First-principles data

According to TPSS, niobium tungsten rhenium sulfide (NbW2ReS8) (Pmm2) has a near-Fermi-level density of states (DOS, window half-width ≈ 0.4 eV) of 0.345 states/eV per atom.
According to PW91, the W-Mo-Zn compound WMoZn12 (R-3m) (-3% isotropic strain within the (0001) plane) (remark: doubtful) has a near-Fermi-level density of states (DOS, window half-width ≈ 0.4 eV) of 0.368 states/eV per atom and a spin polarization near E_F of -13.45 %.
According to DFT-r2SCAN, GeSnTe4 (Cmc21) has a near-Fermi-level density of states (DOS, window half-width ≈ 0.4 eV) of 0.317 states/eV per atom.
According to DFT-r2SCAN, zirconium tantalum carbide (ZrTa2C3) (P-3m1) has a near-Fermi-level density of states (DOS, window half-width ≈ 0.4 eV) of 0.266 states/eV per atom.
At the RPBE level, tungsten titanium oxide (WTiO4) (Pnc2) shows a near-Fermi-level density of states (DOS, window half-width ≈ 0.4 eV) of 0.683 states/eV per atom.
At the DFT-PBE level, the Mg-Al compound MgAl2 (Cmcm) shows a near-Fermi-level density of states (DOS, window half-width ≈ 0.4 eV) of 0.411 states/eV per atom and an energy relative to the ordered I4/mmm structure of -2.382 meV/atom.
At the DFT-PBE level, CHf5N5Nb (P3m1) (P = 8 GPa) shows a near-Fermi-level density of states (DOS, window half-width ≈ 0.4 eV) of 0.293 states/eV per atom.
At the DFT-PBEsol level, FeO2Se2Ta (P2/m) shows a near-Fermi-level density of states (DOS, window half-width ≈ 0.4 eV) of 0.521 states/eV per atom and a max. atomic spin moment m_s of 3.078 μB.
According to RPBE, hafnium tungsten nitride (HfWN2) (P-6m2) (P-6m2 atomic arrangement with 25% mixed pairs) has a near-Fermi-level density of states (DOS, window half-width ≈ 0.4 eV) of 0.172 states/eV per atom.
According to TPSS, Re2MoO9 (Cmmm) (remark: doubtful) has a near-Fermi-level density of states (DOS, window half-width ≈ 0.4 eV) of 0.304 states/eV per atom.
At the DFT-r2SCAN level, titanium molybdenum rhenium sulfide (TiMo2ReS8) (P3m1) (remark: doubtful) shows a near-Fermi-level density of states (DOS, window half-width ≈ 0.4 eV) of 0.243 states/eV per atom and a spin polarization near E_F of 42.73 %.
According to rev-vdW-DF2, the Co-Ag-Ni compound CoAgNi (P3m1) (-0.75% strain applied along the [0001] axis) (remark: doubtful) has a near-Fermi-level density of states (DOS, window half-width ≈ 0.4 eV) of 1.145 states/eV per atom, a max. atomic spin moment m_s of 1.717 μB, an E_strained − E_unstrained of 0.481 meV/atom and a uniaxial normal stress (compression negative) of -1.621 GPa.